First-principles data

When AuBiOI2 [Cmme] is calculated with r2SCAN+rVV10, the V/N is 27.1 Å³ per atom.
When SnNi16Co6Y6 [Fm-3m] is calculated with DFT (r2SCAN), the formation enthalpy is -0.27 eV/atom.
When Os2SbAsTe2 [P21] is calculated with hybrid DFT (HSE06), the computed min. direct gap is 1.92 eV.
We ran r2SCAN+rVV10 on CoKO2 [I-42d] and found that its computed min. direct gap is 0.17 eV.
We ran DFT (r2SCAN) on CaBe3O4 [Ama2] and found that its shear modulus is 65 GPa and its Young modulus is 168 GPa.
When MnAgF4 [R-3] is calculated with DFT (PBE), the site magnetic moment (max.) is 3.12 Bohr magnetons, the magnetization is 0.50 T and the energy by which FM order is favored over the best competing order is 6 meV per magnetic atom.
When Bi2CdBa [I4/mmm] is calculated with r2SCAN+rVV10, the magnetic moment per atom is 0.00 Bohr magnetons per atom.
We ran r2SCAN+U on TiGaRb2Cl6 [C2/m] and found that its site magnetic moment (max.) is 0.84 Bohr magnetons, its magnetization is 0.04 T and its energy by which FM order is favored over the best competing order is 0.0 meV per magnetic atom.
When CuAgB2S4 [I-4] is calculated with DFT (PBE), the density ρ is 4.34 g/cm³ and the E_coh per atom is 4.11 eV/atom.
We ran DFT (r2SCAN) on MgC2O4 [P21/c] and found that its V/N is 10.1 Å³ per atom.
We ran a test of r2SCAN+rVV10's magnetic order (no splitting calculated) on Cs2Bi2MnS5 [Pnma] and found that its mean AM spin splitting at the HSE06 level is 0.000 eV.
When Ir2EuB2 [Fddd] is calculated with DFT (PBE), the formation enthalpy is -0.69 eV/atom.
We ran PBEsol+DMFT at 600 K with a fixed double counting on ZnNi2Co2 [I4/mmm] (double counting: fixed, kelvin: 600) and found that its relative DMFT spectral weight of the magnetic ions at the poorer gap edge (taken as 0 for no gap or a gap set by a wide band) is 0.0 %.
We ran r2SCAN+U on MnO2 [Pa-3] and found that its density ρ is 4.46 g/cm³ and its energy above the convex hull of competing phases is 606 meV/atom. In the lab, MnO2 (phase not stated) shows a density of 5 g/cm³ (298 K).
When PtFe2CaO6 [C2/c] is calculated with DFT (r2SCAN), the site magnetic moment (max.) is 3.46 Bohr magnetons, the magnetization is 0.00 T and the energy by which FM order is favored over the best competing order is -307 meV per magnetic atom.
When Mn2Cr3O8 [C2/m] is calculated with r2SCAN+U, the density ρ is 4.73 g/cm³, the energy above the convex hull of competing phases is 99 meV/atom and the total DOS at the Fermi energy is 0.42 per eV per atom.
We ran r2SCAN+rVV10 on antifluorite Be2C and found that its density ρ is 2.48 g/cm³, its energy above the convex hull of competing phases is -297 meV/atom and its E_coh per atom is 5.46 eV/atom. As measured, Be2C (Fm-3m) has a density of 2.437 g/cm³ (CaF2 type, X-ray) and a cohesive energy of 5.12 eV per atom (cubic, atomization energy from thermochemical data at 298 K).
We ran r2SCAN+rVV10 on BiTeI [P3m1] and found that its density ρ is 6.67 g/cm³, its energy above the convex hull of competing phases is -31 meV/atom and its E_coh per atom is 2.58 eV/atom. As measured, BiTeI (P3m1) has a density of 6.91 g/cm³.
When Li2GeTeO6 [R3] is calculated with DFT (r2SCAN), the formation enthalpy is -1.74 eV/atom.
When YbEu2As2 [R-3] is calculated with DFT (r2SCAN), the magnetic moment per atom is 2.80 Bohr magnetons per atom.
When Au3Sn [Pmmn] is calculated with DFT (r2SCAN), the formation enthalpy is -0.01 eV/atom.
When PbRbCl3 [Cmcm] is calculated with r2SCAN+rVV10, the density ρ is 4.46 g/cm³ and the E_coh per atom is 3.33 eV/atom.
When HgBF4 [C2/m] is calculated with hybrid DFT (HSE06), the computed min. direct gap is 3.88 eV and the density ρ is 4.68 g/cm³.
We ran r2SCAN+U on TiFe3O6 [P1] and found that its computed band gap is 1.11 eV.